{"formula": "trigonal Bi1 Cs1 Ge1 I6", "sg": "P312", "xc": "r²SCAN", "effective mass of electrons [m_e]": 0.65}